The reaction O-SiH2(NEt2)* → O-SiH2(NHEt)* + CH2=CH2 (alkene elimination; following O-H* + SiH2(NEt2)2 → O-SiH2(NEt2)* + HNEt2; the grafted Si is bonded to one O of the surface) on amorphous SiO₂ with a surface OH concentration of 4.1 per nm² (1.45 nm² surface cell) was studied in transition-state theory on rev-vdW-DF2//r2SCAN+rVV10 (remark: not checked against measurements; one patch of a glass that a learned potential made), where its log10 of the rate coefficient for crossing the barrier, in s⁻¹, at 100 °C equals -10.0, its log10 of the rate coefficient for crossing the barrier, in s⁻¹, at 200 °C equals -5.1, its log10 of the rate coefficient for crossing the barrier, in s⁻¹, at 300 °C equals -1.9 and its log10 of the rate coefficient for crossing the barrier, in s⁻¹, at 400 °C equals 0.4.
The reaction Si2H5* + H* → SiH2* + SiH4(g) (elimination from an adsorbed fragment; the group's SiH3 leaves with the other site's H, and its Si atom bonds to that site) at two bonded surface atoms (Si-Si2H5 and Si-H) on otherwise passivated Si(110):H surface (1.25 nm² supercell) was studied in transition-state theory on rev-vdW-DF2//r2SCAN+rVV10 (remark: not checked against measurements; a lower path may exist), where its log_10 of the elementary rate constant k in s⁻¹ for passage over the barrier at T = 400 °C equals -6.9, its log_10 of the elementary rate constant k in s⁻¹ for passage over the barrier at T = 600 °C equals -2.3, its log_10 of the elementary rate constant k in s⁻¹ for passage over the barrier at T = 800 °C equals 0.6 and its log_10 of the elementary rate constant k in s⁻¹ for passage over the barrier at T = 1000 °C equals 2.6.
Within transition-state theory on rev-vdW-DF2//r2SCAN+rVV10, the reaction Ge2H6(g) → Ge2H5* + H* (dissociative adsorption) at the two atoms of one dimer (bare Ge and bare Ge) on H-terminated Si(001)-(2×1) except at the reaction site (2.36 nm² surface cell) (remark: r2SCAN+rVV10 missed its lab check on barriers) is found to have a log10(k/s⁻¹) from the adsorbed state at 800 °C of 9.8 and a log10(k/s⁻¹) from the adsorbed state at 1000 °C of 10.2.